{"compound": "(201) MgTi3N4 surface", "space_group": "Cmmm, no. 65", "system": "MgTi3N4 termination above MgTi3N4", "method": "r2SCAN", "work function [eV]": 2.78}
{"compound": "(10-10) PrPdZn surface", "space_group": "P-62m, no. 189", "system": "Zn termination above PrPdZn", "method": "r2SCAN", "work function [eV]": 3.74}
{"compound": "(111) B2 TiRh surface", "space_group": "Pm-3m, no. 221", "system": "Ti termination above Rh", "method": "r2SCAN", "work function [eV]": 2.89}
{"compound": "(001) Ca6Zn2O surface", "space_group": "P21/c, no. 14", "system": "2 Ca termination above O", "method": "r2SCAN", "work function [eV]": 2.88}
{"compound": "(110) PtHg2 surface", "space_group": "P4/mmm, no. 123", "system": "a half-occupied layer of Hg termination above Pt", "method": "r2SCAN", "work function [eV]": 4.23}
{"compound": "(001) Y5Mg4Pd surface", "space_group": "P4/mmm, no. 123", "system": "Mg termination above Y, Mg, Y and Pd", "method": "r2SCAN", "work function [eV]": 3.42}
{"compound": "(001) LaMnSiN surface", "space_group": "P4/nmm, no. 129", "system": "N termination above La", "method": "r2SCAN", "work function [eV]": 2.33}
{"compound": "(201) Hf2Ti2C3 surface", "space_group": "C2/m, no. 12", "system": "Ti termination above C", "method": "r2SCAN", "work function [eV]": 3.43}
{"compound": "(0001) shandite-type Co3In2S2 surface", "system": "S termination above Co3In", "method": "r2SCAN", "work function [eV]": 5.25}
{"compound": "(110) rock-salt holmium monoselenide surface", "space_group": "Fm-3m, no. 225", "system": "HoSe termination above HoSe", "method": "r2SCAN", "work function [eV]": 2.94}
{"compound": "(0001) Ti5Ga4 surface", "space_group": "P63/mcm, no. 193", "system": "Ti3Ga3 termination above Ti2Ga", "method": "r2SCAN", "work function [eV]": 4.16}
{"compound": "(10-10) BaSrNi4Ge2 surface", "space_group": "P-6m2, no. 187", "system": "a half-occupied layer of BaNi2 termination above 2 Ge", "method": "r2SCAN", "work function [eV]": 2.90}
{"compound": "(11-21) HoIrIn surface", "space_group": "P-62m, no. 189", "system": "2 Ir termination above 2 Ho", "method": "r2SCAN", "work function [eV]": 3.80}
{"compound": "(010) La2AgSn2 surface", "space_group": "C2/m, no. 12", "system": "La2AgSn2 termination above La2AgSn2", "method": "r2SCAN", "work function [eV]": 3.39}
{"compound": "(001) indium(III) antimonide-IV surface", "space_group": "Cmcm, no. 63", "system": "InSb termination above In", "method": "r²SCAN+rVV10", "work function [eV]": 4.37, "observed": "InSb (F-43m): work function = 4.77 eV (300 K, photoelectric emission)"}
{"compound": "(11-20) Sc3Ru3Ge2B surface", "space_group": "P-62m, no. 189", "system": "Ru termination above 2 Sc and Ge2B", "method": "r2SCAN", "work function [eV]": 4.14}
{"compound": "(100) LaPd6Bi surface", "space_group": "P4/mmm, no. 123", "system": "LaPd2Bi termination above 4 Pd", "method": "r2SCAN", "work function [eV]": 3.53}
{"compound": "(110) γ-Au5Zn8 surface", "system": "AuZn termination above Au2Zn2", "method": "r2SCAN", "work function [eV]": 4.63}
{"compound": "(001) Y3WB7 surface", "space_group": "Cmcm, no. 63", "system": "Y termination above B", "method": "r2SCAN", "work function [eV]": 2.65}
{"compound": "(210) ZrCrP surface", "space_group": "Pnma, no. 62", "system": "P termination above Zr", "method": "r2SCAN", "work function [eV]": 4.00}
{"compound": "(0001) tungsten semicarbide surface", "space_group": "P-31m, no. 162", "system": "C termination above 3 W", "method": "r2SCAN", "work function [eV]": 5.79, "observed": "W2C (phase not stated): work function = 3.85 eV (polycrystal, carburised W wire, phase presumed W2C, Richardson constant A = 0.35 A/cm2/K2, thermionic emission)"}
{"compound": "(110) AuBe surface", "space_group": "P213, no. 198", "system": "a half-occupied layer of Be termination above AuBe", "method": "r2SCAN", "work function [eV]": 4.67}
{"compound": "(101) Y5Mg4Al surface", "space_group": "P4/mmm, no. 123", "system": "YMg termination above YMg and YAl", "method": "r2SCAN", "work function [eV]": 3.17}
{"compound": "Zr5Sn3P", "space_group": "P63/mcm", "system": "(0001) surface, ending in Zr (out of Zr2P) over Zr3Sn3", "method": "r2SCAN", "work function [eV]": 3.32}
{"compound": "(10-10) PrPt4B surface", "space_group": "P6/mmm, no. 191", "system": "PtB termination above 4 Pt", "method": "r2SCAN", "work function [eV]": 5.37}
{"compound": "(001) TiCoB3 surface", "space_group": "Cmcm, no. 63", "system": "TiCoB3 termination above TiCoB3", "method": "r2SCAN", "work function [eV]": 4.98}
{"compound": "(001) YCo2AsN surface", "space_group": "Cmcm, no. 63", "system": "a half-occupied layer of YAs termination above Co", "method": "r2SCAN", "work function [eV]": 3.46}
{"compound": "VOs", "space_group": "Pm-3m", "system": "(111) surface, ending in Os over V", "method": "r2SCAN", "work function [eV]": 4.76}
{"compound": "(110) TaRu3 surface", "space_group": "Pm-3m, no. 221", "system": "2 Ru termination above TaRu", "method": "r2SCAN", "work function [eV]": 4.33}
{"compound": "HfGeS", "space_group": "P4/nmm", "system": "(100) surface, ending in half a plane of HfGeS over HfGeS", "method": "r2SCAN", "work function [eV]": 4.52}
{"compound": "Zr5Sb3S", "space_group": "P63/mcm", "system": "(0001) surface, ending in half a plane of Zr2S over Zr3Sb3", "method": "r2SCAN", "work function [eV]": 3.38}
{"compound": "(110) HoMgSn surface", "space_group": "I4/mmm, no. 139", "system": "Mg termination above HoSn", "method": "r2SCAN", "work function [eV]": 3.63}